Computed values

Calculations on MnMo₄ (R-3m, no. 166) with AM05 (remark: not the ground state) yield a DOS within ~0.2 eV of E_F of 1.110 states/eV per atom, an electron spin polarization in an energy window around E_F of 32.87 % and a highest spin moment of any atom of 0.846 μ_B. Calculations on MnP-type tungsten phosphide (Pnma, no. 62) (ε_biax = -1% in the (010) plane) with HSE06 yield a DOS within ~0.2 eV of E_F of 0.278 states/eV per atom, an E_strain of 4.819 meV/atom and an average in-plane stress (tensile positive) of -5.566 GPa. Calculations on NaCl-type thorium mononitride with PBEsol yield a DOS within ~0.2 eV of E_F of 0.471 states/eV per atom, an average electron speed at the Fermi level of 7.321 10⁵ m/s, an isotropic shear modulus μ (Hill approximation) of 90.88 GPa, an E_VRH of 235.7 GPa, a C11 of 365.4 GPa and a C12 of 107.1 GPa. Calculations on In₃BN₂P₂ (Pm, no. 6) (with the lattice vectors of Ga₃BN₂P₂) with PBEsol yield a DOS within ~0.2 eV of E_F of 0.063 states/eV per atom. With AM05, we obtain for Mg₃Au₂Ag (P4/mmm, no. 123) a DOS within ~0.2 eV of E_F of 0.286 states/eV per atom. With HSE12s, we obtain for V₂Pt₃Ir₃ (P-6m2, no. 187) a DOS within ~0.2 eV of E_F of 0.674 states/eV per atom. With HISS, we obtain for C₃GeSi₆ (R3m, no. 160) a DOS within ~0.2 eV of E_F of 0.105 states/eV per atom. With rSCAN, we obtain for V₄ZnGeC₂ (P-6m2, no. 187) a DOS within ~0.2 eV of E_F of 0.569 states/eV per atom.